Simulation summary

We ran HSEsol on CsIrF$_{6}$ (space group R-3m) (uniaxially strained by +1.5% along [0001]) and found that its maximum spin magnetic moment on a single atom is 1.383 Bohr magnetons.
We ran PET-MAD-S 1.6+D3(BJ) (machine-learned potential) on C$_{12}$H$_{16}$NiO$_{2}$S$_{8}$ (space group P-1) (pressure: 4 GPa) and found that its lowest Γ-point phonon frequency excluding acoustic modes (imaginary reported as negative) is 73.15 1/cm.